crystal  symmetry  case  method  remark  result
Si-Si back-bond oxidation of edge SiH(OH)-Si on an H-saturated Si10 cluster mimicking a (100) silicon face, by H2O2 and HF in water  -  3 further explicit waters, etchant at 1 mol/L, its parts already together, multistep oxidation  PBE0-D3(BJ)/SMD//B3LYP-D4  this method missed its lab check  Gibbs energy barrier at 25 °C (largest rise from the reactants or any minimum reached first) 67.2 kJ/mol; log10 of the Eyring rate per bond in s⁻¹ (25 °C, 1 mol/L of preassociated etchant) 1.0
crystalline InF3  R-3c  etch reaction InF3(s) + N2H4(g) → InF3(N2H4)(g)  RPBE//r²SCAN+rVV10  only r2SCAN+rVV10 has a lab check's verdict  overall reaction energy per atom removed 0.79 eV
hexagonal ZrB2  P6/mmm  scandium substituting for zirconium (Sc_Zr), rich limits set by the pure elements or spontaneous vacancies, ignoring other compounds  r²SCAN  not checked against measurements; may not be converged with the cell's size  solution energy (Zr-rich, Sc from bulk Sc) 0.02 eV; solution energy (B-rich, Sc from bulk Sc) -3.18 eV
FSG (SiOF) with 7 at.% F (modeled as Si36F8O68)  -  reaction Si-O + HBr → Si-Br + H-O of one molecule with one Si-O bond, lowest found in a search over such bonds  PBE0-D3(BJ) on r²SCAN+rVV10 geometries  the same calculation in r2SCAN+rVV10 missed its lab check on reaction energies; the glass is a bond-switching model  reaction energy (from the free gas and the empty glass, negative if favourable) -0.22 eV
alpha-quartz SiO2  -  boron–sodium defect pair (B_Si–Na_i), charge -1, spin 1/2, about C1 symmetry, nucleus: Si with 4 O at 1.66 to 1.75 Å, with the most spin  HSE  this charge is never the stable one  net spin on the atom (in its Voronoi cell) 0.504 electrons; net s spin on the atom (in its PAW sphere) 0.102 electrons; net p spin on the atom (in its PAW sphere) 0.100 electrons; net d spin on the atom (in its PAW sphere) 0.028 electrons
Ge–H bond of the SiGe model cluster Ge(SiH3)3–H oxidized by aqueous CH3C(O)OOH in the presence of HF  -  3 further explicit waters, etchant at 1 mol/L, its parts already together, one-step oxidation  B3LYP-D4/C-PCM  this method missed its lab check; B3LYP-D4 and ωB97M-V disagree, so the saddle may be misplaced; ωB97M-V's barriers for Ge and SiGe are far above those from measured etch rates  Gibbs energy rise at 25 °C (between the two points that set ωB97M-V's barrier) 90.2 kJ/mol
one excess Zn atom in hydrogenated a-Si with 10% H  -  charge 0, mean over cells' lowest sites  HSE06 on r²SCAN geometries  not checked against measurements; a learned potential made the glass; the glass settled further in some cells  solution energy (against a free Zn atom) -1.21 eV
activated complex through which WH2Cl4 and SiH4 exchange ligands in the gas phase to form WH3Cl3 and SiH3Cl  -  singlet path  ωB97X-D3(BJ)  -  magnitude of the imaginary frequency 45 cm-1; W-Si distance (additional bond between the two reactants) 2.97 Å; W-Si Mayer bond order (additional bond between the two reactants) 0.25; Cl-Si distance (additional bond between the two reactants) 2.75 Å; Cl-Si Mayer bond order (additional bond between the two reactants) 0.23; total Hirshfeld charge on the first reactant's atoms -0.06 e